[r2SCAN shifted to the HSE06 gap] monoclinic PuB₄O₈ (#15): refractive index at long wavelengths = 1.95, electronic permittivity = 3.80, refractive index at 589 nm = 2.01, birefringence at long wavelengths = 0.078, birefringence at 589 nm = 0.103, Abbe number = 16
[r2SCAN+U+rVV10 shifted to the HSE06 gap] monoclinic Na₃VBr₆ (#5): refractive index at long wavelengths = 1.80, electronic permittivity = 3.25, refractive index at 589 nm = 1.86, birefringence at long wavelengths = 0.006, birefringence at 589 nm = 0.005, Abbe number = 15